Calculated properties

| Compound | Space group | Case | Method | Remark | Result |
|---|---|---|---|---|---|
| SeO$_{2}$F + F⁺ + 2e⁻ channel in the electron ionization of gas-phase SeO$_{2}$F$_{2}$ | - | - | B2GP-PLYP-D3(BJ)//ωB97X-D3(BJ) | not checked against measurements | thermochemical threshold energy at 0 K 20.68 eV |
| gaseous WCl5(OH)⁻ | - | doublet, anion of: pentachloro(hydroxo)tungsten | ωB97X-D3(BJ) | - | largest Cl-W-O angle 168 degrees |
| hydroxylated α-cristobalite SiO$_{2}$(101) with 4.9 single silanols per nm² | - | reaction O-SiCl3* + H2O + H2O → O-SiCl2(OH)* + HCl + H2O (co-reactant's ligand exchange; following O-H* + SiCl4 → O-SiCl3* + HCl; the grafted Si is bonded to one O of the surface), 1.63 nm² cell | rev-vdW-DF2//r2SCAN+rVV10 | not checked against measurements | co-adsorption energy of both molecules before reaction (negative if bound) -1.42 eV; reaction energy (from the separated reactants to the separated products) -0.09 eV; reaction energy (from the separated reactants to the separated products, at the best site found) -0.42 eV; reaction energy (from the separated reactants to the adsorbed products, before desorption) -1.06 eV; desorption energy of both gaseous products 0.97 eV |
| carbon | Fd$\bar{3}$m | magnesium on a lattice site | r2SCAN with HSE06 band edges | an unsure finite-size correction; the host's gap may be too narrow | transition level above valence band (-1/-2) 3.14 eV; transition level below conduction band (-1/-2) 2.16 eV |
| a-InGaZnO$_{4}$ at a low density of 5.24 g/cm³ | - | O atom (bonded to 3 In; 3.80 Å from the defect) at interstitial H (charge -1; as a hydroxyl; nearest metals Zn at 2.4 Å, Ga at 2.6 Å, In at 2.6 Å, In at 2.7 Å and Ga at 2.9 Å) | r2SCAN | such values missed their lab check; a learned potential made the glass; metals trap two of the electrons, and in HSE06 such forms are almost never as stable as charge +1 | quadrupole coupling C_Q of ¹⁷O -2.91 MHz; field-gradient asymmetry η 0.65 |
| β-Si$_{3}$N$_{4}$(0001) terminated with 6.0 NH$_{2}$/nm² and 6.0 NH/nm² | - | etch step (*N)SiF3 + H2O(g) → *NH + SiF3(OH)(g) (H2O breaking the last Si-N back bond; once the site has reacted with 2 HF; the site also has a dative bond), 1.50 nm² cell | rev-vdW-DF2//r2SCAN+rVV10 | not checked against measurements; the reference surface relaxed to a lower form | adsorption energy before reaction (negative if bound) -0.50 eV; reaction energy (from the separated reactants to the separated products) -0.25 eV; reaction energy (from the separated reactants to the adsorbed products, before desorption) -0.96 eV; desorption energy of the gaseous product 0.71 eV |
| an interstitial O2 molecule in amorphous In-Zn oxide (In:Zn = 5:1) | - | at a site beside a void where it rests at charge 0 as a triplet O2 molecule, with O bonded to In at 2.37 Å, In at 2.44 Å, and O bonded to no metal, Fermi level at the conduction band minimum, against O2 gas | HSE06 (relaxed in HSE06) | a learned potential made the glass; not checked against measurements, and a related check on crystals missed; without dispersion; one site in one model | formation energy (charge 0) 1.11 eV; formation energy (charge -2) 1.03 eV |
| bimolecular oxidative-addition reaction between Ir(CH$_{2}$CHCH$_{2}$)(CO)$_{3}$(g) and NH$_{3}$(g) producing IrH(CH$_{2}$CHCH$_{2}$)(NH$_{2}$)(CO)$_{3}$(g) | - | - | transition-state theory with Eckart tunneling on PBE0-D3(BJ)//ωB97X-D3(BJ) | the same calculation in ωB97M-V missed its lab check on rates; may be far slower at low pressure | log10 of the rate constant in cm³ molecule⁻¹ s⁻¹ (100 °C, high-pressure limit) -38.5; log10 of the rate constant in cm³ molecule⁻¹ s⁻¹ (200 °C, high-pressure limit) -33.1; log10 of the rate constant in cm³ molecule⁻¹ s⁻¹ (300 °C, high-pressure limit) -29.6; log10 of the rate constant in cm³ molecule⁻¹ s⁻¹ (400 °C, high-pressure limit) -27.1 |